First-principles data

Task: estimate the HSE06 on r2SCAN geometries result for an In atom (bonded to 6 O; 3.92 Å from the defect) at interstitial H (charge -1; as H on metal; nearest metals Zn at 1.9 Å, Ga at 2.0 Å, In at 2.1 Å, In at 3.1 Å and In at 3.1 Å) in a-In–Ga–Zn–O with cation ratio In:Ga:Zn = 10:1:1 (remark: such values missed their lab check, which had only other elements; a learned potential made the glass; usually not the lowest form at this charge).
Answer: quadrupole coupling constant C_Q of ¹¹⁵In -160 MHz

Q: What does LAK on r2SCAN geometries give for an In atom (bonded to 6 O; 3.08 Å from the defect) at interstitial H (charge +1; as a hydroxyl; nearest metals In at 2.7 Å, In at 2.8 Å, Zn at 2.8 Å, In at 2.9 Å and In at 3.1 Å) in amorphous oxide of In and Zn in the atomic ratio 2:1 (remark: such values missed their lab check, which had only other elements; a learned potential made the glass)?
A: The quadrupole coupling constant C_Q of ¹¹⁵In is 206 MHz.

Task: estimate the r2SCAN with semicore states result for an In atom (bonded to 6 O at 2.08 to 2.31 Å) in a-In–Ga–Zn–O with cation ratio In:Ga:Zn = 3:1:1 (melt-quench model no. 8, without defects) (remark: such values missed their lab check, which had only other elements; a learned potential made the glass).
Answer: quadrupole coupling constant C_Q of ¹¹⁵In -205 MHz

Task: estimate the LAK on r2SCAN geometries result for an In atom (bonded to 6 O at 2.17 to 2.28 Å) in a-In–Ga–Zn–O with cation ratio In:Ga:Zn = 2:3:1 (melt-quench model no. 8, without defects) (remark: such values missed their lab check, which had only other elements; a learned potential made the glass; the sign means little, as η is near 1).
Answer: quadrupole coupling constant C_Q of ¹¹⁵In -82 MHz

Task: estimate the LAK on r2SCAN geometries result for an In atom (bonded to 5 O at 2.07 to 2.26 Å) in amorphous oxide of In and Zn in the atomic ratio 1:3 (melt-quench model no. 7, without defects) (remark: such values missed their lab check, which had only other elements; a learned potential made the glass).
Answer: quadrupole coupling constant C_Q of ¹¹⁵In -197 MHz

Task: estimate the r²SCAN result for an In atom (bonded to 5 O; 3.17 Å from the defect) at an O vacancy holding two H (charge 0; as two H on metals; the missing O was bonded to 1 In, 1 Ga and 1 Zn; nearest metals Ga at 1.8 Å, Zn at 1.9 Å, In at 2.2 Å, Ga at 3.2 Å and Ga at 3.5 Å) in amorphous In-Ga-Zn oxide (In:Ga:Zn = 3:2:1) (remark: such values missed their lab check, which had only other elements; a learned potential made the glass).
Answer: quadrupole coupling constant C_Q of ¹¹⁵In -245 MHz and EFG asymmetry parameter η 0.75

Q: What does r²SCAN give for an In atom (bonded to 6 O; 3.97 Å from the defect) at interstitial H (charge -1; as H on metal; nearest metals Zn at 1.7 Å, Zn at 1.8 Å, Zn at 2.8 Å, Zn at 3.0 Å and In at 3.0 Å) in a-In–Ga–Zn–O with cation ratio In:Ga:Zn = 1:1:2 (remark: such values missed their lab check, which had only other elements; a learned potential made the glass; usually not the lowest form at this charge)?
A: The quadrupole coupling constant C_Q of ¹¹⁵In is 253 MHz and the EFG asymmetry parameter η is 0.32.

Task: estimate the r²SCAN result for an In atom (bonded to 6 O; 2.71 Å from the defect) at interstitial H (charge +1; as a hydroxyl; nearest metals Ga at 2.4 Å, In at 2.6 Å, In at 2.7 Å, In at 2.9 Å and Ga at 3.1 Å) in amorphous oxide of In and Ga in the atomic ratio 1:2 (remark: such values missed their lab check, which had only other elements; a learned potential made the glass).
Answer: quadrupole coupling constant C_Q of ¹¹⁵In 211 MHz and EFG asymmetry parameter η 0.44

Task: estimate the r²SCAN result for an In atom (bonded to 6 O; 3.68 Å from the defect) at an O vacancy (charge +2; the missing O was bonded to 1 In, 1 Ga and 2 Zn; nearest metals Zn at 1.9 Å, Zn at 2.2 Å, Ga at 2.4 Å, In at 2.6 Å and Zn at 3.1 Å) in amorphous In-Ga-Zn oxide (In:Ga:Zn = 5:1:6) (remark: such values missed their lab check, which had only other elements; a learned potential made the glass).
Answer: quadrupole coupling constant C_Q of ¹¹⁵In 274 MHz and EFG asymmetry parameter η 0.33

Q: What does HSE06 on r2SCAN geometries give for an In atom (bonded to 6 O; 2.67 Å from the defect) at interstitial H (charge -1; as a hydroxyl; nearest metals Ga at 2.6 Å, In at 2.7 Å, In at 2.7 Å, In at 2.8 Å and Ga at 3.0 Å) in amorphous In-Ga oxide (In:Ga = 2:1) (remark: such values missed their lab check, which had only other elements; a learned potential made the glass; it may ionize in a larger cell; metals trap two of the electrons, and in HSE06 such forms are almost never as stable as charge +1)?
A: The quadrupole coupling constant C_Q of ¹¹⁵In is -204 MHz.

Q: What does LAK on r2SCAN geometries give for an In atom (bonded to 6 O; to 5 O without the defect; 2.68 Å from the defect) at interstitial H (charge -1; as a hydroxyl; nearest metals In at 2.4 Å, Zn at 2.5 Å, In at 2.7 Å, In at 2.9 Å and In at 2.9 Å) in amorphous oxide of In and Zn in the atomic ratio 5:1 (remark: such values missed their lab check, which had only other elements; a learned potential made the glass; it may ionize in a larger cell; metals trap two of the electrons, and in HSE06 such forms are almost never as stable as charge +1; the sign means little, as η is near 1)?
A: The quadrupole coupling constant C_Q of ¹¹⁵In is 175 MHz.

Task: estimate the LAK on r2SCAN geometries result for an In atom (bonded to 5 O; 3.78 Å from the defect) at an O vacancy holding one H (charge -1; as H on metal; the missing O was bonded to 2 Ga and 1 Zn; nearest metals Zn at 1.6 Å, Ga at 1.7 Å, Ga at 1.9 Å, Ga at 3.2 Å and Ga at 3.2 Å) in a-In–Ga–Zn–O with cation ratio In:Ga:Zn = 1:4:1 (remark: such values missed their lab check, which had only other elements; a learned potential made the glass; metals trap two of the electrons, and in HSE06 such forms are almost never as stable as charge +1).
Answer: quadrupole coupling constant C_Q of ¹¹⁵In -289 MHz

Q: What does HSE06 on r2SCAN geometries give for an In atom (bonded to 5 O; 3.20 Å from the defect) at an O vacancy holding two H (charge 0; as two H on metals; the missing O was bonded to 3 Ga; nearest metals Ga at 1.6 Å, Ga at 2.1 Å, Ga at 2.4 Å, In at 3.3 Å and Ga at 3.4 Å) in amorphous oxide of In and Ga in the atomic ratio 1:1 (remark: such values missed their lab check, which had only other elements; a learned potential made the glass; includes a lasting rearrangement of the glass)?
A: The quadrupole coupling constant C_Q of ¹¹⁵In is -296 MHz.

Q: What does r²SCAN give for an In atom (bonded to 6 O; 3.74 Å from the defect) at interstitial H (charge -1; as H on metal; nearest metals Zn at 1.7 Å, Zn at 1.7 Å, In at 3.2 Å, In at 3.2 Å and Zn at 3.5 Å) in amorphous In-Ga-Zn oxide (In:Ga:Zn = 2:1:2) (remark: such values missed their lab check, which had only other elements; a learned potential made the glass; usually not the lowest form at this charge)?
A: The quadrupole coupling constant C_Q of ¹¹⁵In is 283 MHz and the EFG asymmetry parameter η is 0.81.

Task: estimate the LAK on r2SCAN geometries result for an In atom (bonded to 5 O; 3.52 Å from the defect) at an O vacancy holding two H (charge 0; as two H on metals; the missing O was bonded to 4 Zn; nearest metals Zn at 1.7 Å, Zn at 2.0 Å, Zn at 2.1 Å, Zn at 2.6 Å and In at 3.1 Å) in amorphous oxide of In and Zn in the atomic ratio 1:5 (remark: such values missed their lab check, which had only other elements; a learned potential made the glass).
Answer: quadrupole coupling constant C_Q of ¹¹⁵In -100 MHz

Task: estimate the r²SCAN result for an In atom (bonded to 5 O; 2.81 Å from the defect) at an O vacancy with one H 3.2 Å away (charge -1; as H on metal; the missing O was bonded to 3 In and 1 Ga; the metals nearest to the vacant site are Zn at 1.4 Å, In at 1.8 Å, In at 2.3 Å, Ga at 3.0 Å and Ga at 3.5 Å) in low-density a-InGaZnO4 (ρ = 5.53 g/cm³) (remark: such values missed their lab check, which had only other elements; a learned potential made the glass; metals trap two of the electrons, and in HSE06 such forms are almost never as stable as charge +1; includes a lasting rearrangement of the glass; the sign means little, as η is near 1).
Answer: quadrupole coupling constant C_Q of ¹¹⁵In -194 MHz and EFG asymmetry parameter η 0.96

Q: What does r²SCAN give for an In atom (bonded to 7 O; 3.93 Å from the defect) at an O vacancy (charge 0; the missing O was bonded to 3 In and 1 Zn; nearest metals In at 1.8 Å, Zn at 2.1 Å, In at 2.3 Å, In at 2.3 Å and Ga at 3.3 Å) in a-In–Ga–Zn–O with cation ratio In:Ga:Zn = 2:1:1 (remark: such values missed their lab check, which had only other elements; a learned potential made the glass; the sign means little, as η is near 1)?
A: The quadrupole coupling constant C_Q of ¹¹⁵In is 243 MHz and the EFG asymmetry parameter η is 0.93.

Q: What does r2SCAN with semicore states give for an In atom (bonded to 5 O at 2.09 to 2.20 Å) in amorphous In-Ga oxide (In:Ga = 1:5) (defect-free, quenched sample 8) (remark: such values missed their lab check, which had only other elements; a learned potential made the glass; the sign means little, as η is near 1)?
A: The quadrupole coupling constant C_Q of ¹¹⁵In is 272 MHz.

Q: What does LAK on r2SCAN geometries give for an In atom (bonded to 5 O; 2.79 Å from the defect) at an O vacancy (charge +2; the missing O was bonded to 2 In and 2 Zn; nearest metals Zn at 2.2 Å, Zn at 2.7 Å, In at 2.8 Å, In at 3.0 Å and Zn at 3.1 Å) in amorphous oxide of In and Zn in the atomic ratio 1:2 (remark: such values missed their lab check, which had only other elements; a learned potential made the glass)?
A: The quadrupole coupling constant C_Q of ¹¹⁵In is -127 MHz.

Task: estimate the r²SCAN result for an In atom (bonded to 6 O; to 5 O without the defect; 3.26 Å from the defect) at an O vacancy (charge +2; the missing O was bonded to 3 In and 1 Ga; nearest metals In at 2.2 Å, Ga at 2.2 Å, In at 2.3 Å, In at 2.5 Å and In at 3.3 Å) in amorphous oxide of In and Ga in the atomic ratio 3:1 (remark: such values missed their lab check, which had only other elements; a learned potential made the glass; the structure isn't a minimum in HSE06; the sign means little, as η is near 1).
Answer: quadrupole coupling constant C_Q of ¹¹⁵In -221 MHz and EFG asymmetry parameter η 0.97

Q: What does r²SCAN give for an In atom (neighbours O at 2.09, 2.11, 2.13 and 2.14 Å; nearest metal Zn at 3.11 Å; 2.34 Å from the defect) at an O vacancy (charge +2; the missing O was bonded to 1 In, 1 Ga and 1 Zn; nearest metals In at 2.3 Å, Zn at 2.7 Å, Zn at 2.7 Å, Ga at 3.2 Å and Ga at 3.4 Å) in a-In–Ga–Zn–O with cation ratio In:Ga:Zn = 4:2:3 (remark: such values missed their lab check, which had only other elements; a learned potential made the glass; includes a lasting rearrangement of the glass; the sign means little, as η is near 1)?
A: The quadrupole coupling constant C_Q of ¹¹⁵In is 206 MHz and the EFG asymmetry parameter η is 0.92.

Task: estimate the LAK on r2SCAN geometries result for an In atom (bonded to 6 O; 3.79 Å from the defect) at an O vacancy (charge 0; the missing O was bonded to 3 In; nearest metals In at 1.5 Å, In at 2.3 Å, In at 2.8 Å, In at 3.8 Å and In at 3.9 Å) in a-In–Ga–Zn–O with cation ratio In:Ga:Zn = 4:1:1 (remark: such values missed their lab check, which had only other elements; a learned potential made the glass; includes a lasting rearrangement of the glass; the sign means little, as η is near 1).
Answer: quadrupole coupling constant C_Q of ¹¹⁵In 190 MHz

Task: estimate the HSE06 on r2SCAN geometries result for an In atom (bonded to 5 O; to 6 O without the defect; 2.45 Å from the defect) at an O vacancy holding one H (charge +1; as H on metal; the missing O was bonded to 1 In, 1 Ga and 2 Zn; nearest metals Zn at 1.9 Å, Zn at 2.0 Å, Ga at 2.4 Å, In at 2.4 Å and Zn at 2.9 Å) in amorphous In-Ga-Zn oxide (In:Ga:Zn = 1:3:6) (remark: such values missed their lab check, which had only other elements; a learned potential made the glass; the sign means little, as η is near 1).
Answer: quadrupole coupling constant C_Q of ¹¹⁵In 297 MHz

Q: What does LAK on r2SCAN geometries give for an In atom (bonded to 6 O; 3.74 Å from the defect) at interstitial H (charge +1; as a hydroxyl; nearest metals Zn at 2.4 Å, Zn at 2.5 Å, Zn at 2.5 Å, Zn at 2.7 Å and In at 3.2 Å) in amorphous In-Ga-Zn oxide (In:Ga:Zn = 1:1:4) (remark: such values missed their lab check, which had only other elements; a learned potential made the glass)?
A: The quadrupole coupling constant C_Q of ¹¹⁵In is 42 MHz.

Q: What does r²SCAN give for an In atom (bonded to 6 O; 2.72 Å from the defect) at interstitial H (charge -1; as a hydroxyl; nearest metals In at 2.5 Å, In at 2.5 Å, In at 2.7 Å, Zn at 2.8 Å and In at 2.9 Å) in amorphous In-Zn oxide (In:Zn = 1:1) (remark: such values missed their lab check, which had only other elements; a learned potential made the glass; it may ionize in a larger cell; metals trap two of the electrons, and in HSE06 such forms are almost never as stable as charge +1)?
A: The quadrupole coupling constant C_Q of ¹¹⁵In is 193 MHz and the EFG asymmetry parameter η is 0.48.

Q: What does r²SCAN give for an In atom (bonded to 6 O; 2.52 Å from the defect) at interstitial H (charge +1; as a hydroxyl; nearest metals Zn at 2.4 Å, Zn at 2.5 Å, In at 2.5 Å, Ga at 2.7 Å and In at 2.7 Å) in amorphous In-Ga-Zn oxide (In:Ga:Zn = 2:1:3) (remark: such values missed their lab check, which had only other elements; a learned potential made the glass; includes a lasting rearrangement of the glass)?
A: The quadrupole coupling constant C_Q of ¹¹⁵In is 74 MHz and the EFG asymmetry parameter η is 0.56.

Q: What does HSE06 on r2SCAN geometries give for an In atom (with a share of the trapped electrons; neighbours O at 2.18, 2.24 and 2.33 Å; nearest metal Zn at 3.04 Å; 1.95 Å from the defect) at an O vacancy holding one H (charge -1; as H on metal; the missing O was bonded to 3 In; nearest metals In at 1.9 Å, In at 2.2 Å, In at 2.2 Å, Zn at 3.5 Å and Zn at 3.5 Å) in a-In–Ga–Zn–O with cation ratio In:Ga:Zn = 3:1:2 (remark: such values missed their lab check, which had only other elements; a learned potential made the glass; it may ionize in a larger cell; metals trap two of the electrons, and in HSE06 such forms are almost never as stable as charge +1; includes a lasting rearrangement of the glass)?
A: The quadrupole coupling constant C_Q of ¹¹⁵In is 188 MHz and the EFG asymmetry parameter η is 0.53.

Q: What does r²SCAN give for an In atom (bonded to 6 O; 3.53 Å from the defect) at an O vacancy (charge +2; the missing O was bonded to 3 In; nearest metals In at 2.2 Å, In at 2.4 Å, In at 2.6 Å, In at 3.0 Å and In at 3.4 Å) in amorphous form of In2O3 (remark: such values missed their lab check, which had only other elements; a learned potential made the glass)?
A: The quadrupole coupling constant C_Q of ¹¹⁵In is -176 MHz and the EFG asymmetry parameter η is 0.69.